First-principles data

Rb$_{4}$IrO$_{4}$ [C2/m, no. 12] was studied in DFT-r2SCAN (remark: doubtful: two programs disagree under PBEsol), where its magnetic moment equals 0.33 Bohr magnetons per atom. the (010) NaAuSe$_{2}$ surface [P2$_{1}$/c, no. 14] (4.2 Å film) was studied in vdW-DF-cx (remark: doubtful: it includes the strain energy of another functional's geometry), where its surface energy equals 0.49 J/m^2. Within MS-B86bl, the (100) Tl$_{3}$In$_{2}$I$_{5}$ surface [C2/m, no. 12] (14.0 Å film) (remark: doubtful: the cells may differ in a second way, such as a distortion that only some of them made, so their differences needn't come from the stated change) is found to have an IP of 5.28 eV. Sn substituting for Al in Ti2AgAl3 [R-3m] (1 in 12) was studied in rMS-RPBEl, where its DOS within ~0.4 eV of E$_{F}$ equals 0.620 states/eV per atom, its spin polarization around the Fermi energy equals -26.50 %, its net spin magnetic moment per cell equals 5.579 Bohr magnetons and its largest atomic spin magnetic moment equals 0.601 Bohr magnetons. Within DFT-PBEsol, BaYCuNiO$_{5}$ [P4mm, no. 99] is found to have a DOS within ~0.4 eV of E$_{F}$ of 0.399 states/eV per atom. Within r2SCAN+SOC, the (100) surface of LaZn4 [Cmcm] (9.4 Å film) is found to have a calculated band gap of 0.00 eV. Substitutional Lu on the Sr site (LuSr) in inverse perovskite Sr$_{3}$SnO (1 in 24) was studied in DFT-PBEsol (remark: doubtful), where its substitution energy E$_{sub}$ equals 0.61 eV. the (110) Zr$_{2}$RuZn surface [P4/mmm, no. 123] (11.5 Å film) was studied in DFT (LDA), where its DOS within ~0.2 eV of E$_{F}$ equals 0.583 states/eV per atom. Within r2SCAN+D3(BJ)-ATM, substitutional Pt on the Ge site (PtGe) in Sr$_{2}$GeO$_{4}$ [P2$_{1}$/c, no. 14] (1 in 4) is found to have a net spin magnetic moment per cell of 2 Bohr magnetons and a largest atomic spin magnetic moment of 0.749 Bohr magnetons. The (100) surface of Ca2CuFeO3Se [P4/nmm] (5.7 Å film) was studied in DFT-r2SCAN, where its magnetic moment equals 0.61 Bohr magnetons per atom. SmAg2Si2 [Fmmm, no. 69] was studied in DFT-PBEsol, where its DOS within ~0.4 eV of E$_{F}$ equals 1.704 states/eV per atom and its largest atomic spin magnetic moment equals 5.549 Bohr magnetons. SnPt$_{3}$S$_{4}$Se$_{4}$ [P-3m1, no. 164] was studied in DFT (LDA) (remark: doubtful: it includes the strain energy of another functional's geometry), where its enthalpy of formation equals -0.42 eV/atom.